First-principles data

According to r2SCAN ΔSCF on r2SCAN+rVV10 geometries, a surface Al atom (bonded to 3 N; 2.0 Å below the adsorbate-free surface's top heavy atom) beside intact adsorbed MoO2Cl2 on F/AlN(0001) at θ = 0.75 F per surface Al (coverage 1.00 × 10¹⁴ cm⁻²) (remark: its lab check passed, but had no case like this; the slab has an unscreened polarization field; the slab's own field lowers the top's lines by roughly 0.55 eV against the substrate's; its calibration, in a metal, may not carry over; a bond of the surface opens) has a BE(Al 2p3/2) relative to E_vac of the surface prior to adsorption (single-line experimental calibration) of 80.74 eV. According to PBEsol ΔSCF on r2SCAN+rVV10 geometries, a surface Al atom (bonded to 5 O, and to Cl of the adsorbate; 0.2 Å below the adsorbate-free surface's top heavy atom; one of 2 alike) beside intact adsorbed HfCl4 on bare alpha-Al2O3 (1-102) (coverage 0.82 × 10¹⁴ cm⁻²) (remark: its lab check passed, but had no case like this; its calibration, in a metal, may not carry over) has a BE(Al 2p3/2) relative to E_vac of the surface prior to adsorption (single-line experimental calibration) of 78.99 eV.